Simulation summary

AlK6O3 (C2/m), wavelength: 633, thickness: 10 | r²SCAN | lowest principal plasma energy: 1.66 eV | second-highest principal plasma energy divided by the highest: 0.83 | reflectivity at 633 nm: 64 % | plasmonic figure of merit −ε′/ε″ at 633 nm: 2.02 | CIE L*: 71 | CIE a*: 10
BaSeF (C2/m) | r²SCAN | lowest principal plasma energy: 0.01 eV | second-highest principal plasma energy divided by the highest: 0.93 | solar-weighted absorptance of a planar surface: 56 % | light transmittance τv of a layer of thickness 10 nm under daylight illumination: 97 % | plasmonic figure of merit −ε′/ε″ at 633 nm: 0.00 | reflectivity at 633 nm: 53 %